Calculated properties

Task: estimate the DFT-HSE06 result for Se4Br2 (space group C2).
Answer: computed least direct gap 1.61 eV